| crystal | space group | case | functional | frequency below which phonons contribute 50% of κ$_{L}$ in 100 nm grains [cm-1] | frequency below which phonons contribute 90% of κ$_{L}$ in 100 nm grains [cm-1] |
|---|---|---|---|---|---|
| NdAl3(BO3)4 | C2/c | at 600 K | r²SCAN | 131 | 380 |
| CuRu2(P2O7)2 | P-1 | at 300 K | r²SCAN | 84 | 233 |